Calculated properties

GGA-PBEsol predicts that tetragonal Co<sub>3</sub>NiPd<sub>2</sub>Pt<sub>2</sub> (I-4m2) has a mean atomic volume of 12.8 A^3/atom. GGA-PBEsol predicts that rhombohedral CrF<sub>6</sub>Fr (R-3m) (ferromagnetically ordered) has a mean atomic volume of 18.0 A^3/atom.